| crystal | case | theory | remark | result |
|---|---|---|---|---|
| a Ga dangling bond (backed by three N) near the interface of SiO2 on the polar faces of Al0.25Ga0.75N | 0.6 Å into the Al0.25Ga0.75N from interface 1, the metal face, (0001), of Al0.25Ga0.75N against SiO2, total charge 0, reaction: Ga• + H2O → Ga-OH + H | HISS | one path at one site in one model; the released atom ends up bonded, not free; the end is hardly a minimum; the products have a lower arrangement; not checked against measurements | reverse activation energy 0.01 eV; energy difference between final and initial states, E_f − Ei 1.99 eV |
| an In dangling bond (backed by two P and one O) near the interface of HfO2 on In-terminated InP(001) | 0.9 Å into the InP from interface 2, the lower cation-terminated (001) face of InP against HfO2, total charge 0, reaction: In-H → bare In + H in a nearby bond | RPBE | one path at one site in one model; the bonds that change differ from those named; the products have a lower arrangement; not checked against measurements | reverse activation energy 0.86 eV; energy difference between final and initial states, E_f − Ei 0.69 eV |
| an O vacancy near the interface of Al2SiO5 on GaN(0001) | 2.4 Å into the amorphous Al2SiO5 from interface 1, the Ga face, (0001), of GaN against Al2SiO5, total charge 0, reaction: Si-Si + H2 → Si-H + H-Si | r²SCAN+rVV10 | one path at one site in one model; not checked against measurements | reverse activation energy 2.47 eV |
| bare Mo(110) | reaction WF6 → WF5* + F* (dissociative adsorption), 1.12 nm² cell | RPBE//r²SCAN+rVV10 | r2SCAN+rVV10 missed its lab check on barriers; a barrierless path may exist; a higher saddle may lie on the way; other bonds change too; the saddle covers only a later part of the step; the saddle covers only part of the step | reverse activation energy 1.19 eV |
| fluorinated anatase TiO2(101), with 5.2 terminal F and 5.2 bridging F per nm² | etch step *TiF2 + *O + HF(g) + H2O(g) → *TiF2-F + *O-H + H2O(g), where F is shared with Ti (HF splitting its H-F bond over TiF2 and O, with H2O as the proton's relay), surface area of 1.16 nm² per cell | HSE06-D3(BJ)//r²SCAN+rVV10 | not checked against measurements; a higher saddle may lie on the way; the product is barely a minimum; the saddle covers only a later part of the step; the saddle covers only part of the step | reverse activation energy from the adsorbed products 0.02 eV |
| hydroxyl-terminated α-Al2O3(0001), 15.3 bridging OH per nm² | reaction O-H* + Ga2Cl6 → O-Ga2Cl5* + HCl (first ligand exchange), A = 1.37 nm² per surface cell | rev-vdW-DF2//r²SCAN+rVV10 | r2SCAN+rVV10 missed its lab check on barriers; a barrierless path may exist; a higher saddle may lie on the way; other bonds change too | reverse activation energy from the adsorbed products 0.54 eV |
| germanium (100) surface in the 2×1 reconstruction with one hydrogen atom at each end of every dimer | etch step (*Ge)Ge(OH)3 + H2O(g) + NH3(g) → *GeH + Ge(OH)4(g) + NH3(g) (H2O breaking the last Ge-Ge back bond, with NH3 as the proton's relay; once the site has reacted with 2 H2O), simulation cell of 1.28 nm² | HSE06-D3(BJ)//r²SCAN+rVV10 | r2SCAN+rVV10 missed its lab check on barriers; may include the relief of strain in an etched pit | reverse activation energy relative to the adsorbed products 0.33 eV |
| α-cristobalite SiO2 cut along the (101) plane and hydroxylated to 4.9 Q³ Si–OH groups per nm² | etch step (*O)TiF3 + H2O(g) → *OH + TiF3(OH)(g) (H2O breaking the last Ti-O back bond; once the site has reacted with 2 HF; Ti in place of the reacting Si atom; the site also has a dative bond to *OH), simulation cell of 1.63 nm² | HSE06-D3(BJ)//r²SCAN+rVV10 | r2SCAN+rVV10 missed its lab check on barriers; a higher saddle may lie on the way; the saddle covers only a later part of the step; the saddle covers only part of the step | reverse barrier height (from an intermediate state) 0.86 eV |